DFT-PBEsol run on Ba2ZrPbO6 (barium zirconium lead oxide) (space group P4/mmm, #123) (remark: without LO-TO splitting) finished: highest-frequency Γ mode without LO–TO splitting = 694 cm⁻¹
DFT (r2SCAN) run on ZrTiCo2Sb2 (space group P-4m2) finished: V/N = 17.7 Å³ per atom